DFT results

Within r2SCAN, TaO [R-3m] (at 16 GPa) (remark: without LO-TO splitting) is found to have a highest phonon wavenumber at q = 0 (without LO–TO splitting) of 426 cm⁻¹. Within vdW-DF3-opt2, orthorhombic TaW₅ [Cmmm, #65] (uniaxial [001] strain of -3.6%) is found to have a density of states within about 0.2 eV of the Fermi energy of 0.382 states/eV per atom, a total energy per atom referenced to zero strain of 25.60 meV per atom and a uniaxial stress σ (positive in tension) of -13.62 GPa.